Computed values

| Formula | Space group | System | Theory | Remark | Result |
|---|---|---|---|---|---|
| HfZrRu2O8 | C222 | - | GGA-PBEsol | not the ground state | density of states within about 0.4 eV of the Fermi level 0.567 states/eV per atom; spin polarisation near the Fermi level -36.80 %; largest spin moment on one atom 1.003 μB |
| ordered W0.5Mo0.5Ge0.25Si1.75 | P4mm, #99 | - | LAK | - | density of states within about 0.4 eV of the Fermi level 0.087 states/eV per atom |
| WRe3O12 | Pmm2 | +1.6% uniaxial strain along [100], other dimensions held | r²SCAN | doubtful | density of states within about 0.4 eV of the Fermi level 0.311 states/eV per atom |
| Sr3NbRu2O9 | Cmmm, #65 | +2% biaxial (001) strain at constant perpendicular cell length | GGA-PBE | - | density of states within about 0.4 eV of the Fermi level 0.379 states/eV per atom; spin polarisation near the Fermi level -32.44 %; largest spin moment on one atom 0.988 μB; energy relative to the unstrained cell 11.89 meV/atom; mean in-plane stress, positive in tension 7.325 GPa |
| CoNi3Si8 | Pmmm, #47 | (001) biaxial strain, ε = -1% | GGA-PBE | - | density of states within about 0.4 eV of the Fermi level 0.203 states/eV per atom; energy relative to the unstrained cell 2.420 meV/atom; mean in-plane stress, positive in tension -2.832 GPa |
| Pu2C3-type Y2C3 | - | (001) biaxial strain, ε = +0.75% | LAK | - | density of states within about 0.4 eV of the Fermi level 0.317 states/eV per atom |
| ZrMo3S8 | Pmm2 | +1.2% biaxial strain in the (010) plane | PBE+D3(BJ) | doubtful: the average over energy may be far from the value at the Fermi level itself, and can even change the other way | density of states within about 0.4 eV of the Fermi level 0.306 states/eV per atom |
| ordered Zr0.5Ti0.5Mo2N3 | P-3m1, #164 | - | GGA-PBE | - | density of states within about 0.4 eV of the Fermi level 0.388 states/eV per atom |
| Ti2TaMoSe8 | Pmm2 | +2.4% biaxial strain in the (010) plane | r²SCAN+rVV10 | - | density of states within about 0.4 eV of the Fermi level 0.500 states/eV per atom |
| TaSn3Se8 | P2/m | +0.5% biaxial strain in the (010) plane | r²SCAN+D3(BJ) | - | density of states within about 0.4 eV of the Fermi level 0.175 states/eV per atom; energy relative to the unstrained cell 0.270 meV/atom; mean in-plane stress, positive in tension 0.389 GPa |
| HfNbN2 | Cm, #8 | - | LDA | - | density of states within about 0.4 eV of the Fermi level 0.336 states/eV per atom |
| SrScCu10 | P6/mmm | at 4 GPa | GGA-PBE | - | density of states within about 0.4 eV of the Fermi level 0.496 states/eV per atom |
| Ta3AlC2 | P63/mmc, #194 | +2% [0001] uniaxial strain | GGA-PBEsol | - | density of states within about 0.4 eV of the Fermi level 0.187 states/eV per atom; energy relative to the unstrained cell 4.872 meV/atom; uniaxial stress, positive in tension 6.470 GPa |
| NbRu4MoC6 | P-6m2, #187 | - | revTPSS | - | density of states within about 0.4 eV of the Fermi level 0.517 states/eV per atom |
| AgIn | P2/m, #10 | - | GGA-PBEsol | - | density of states within about 0.4 eV of the Fermi level 0.326 states/eV per atom |
| SbGaSe2Te | P3m1, #156 | - | rev-vdW-DF2 | - | density of states within about 0.4 eV of the Fermi level 0.299 states/eV per atom |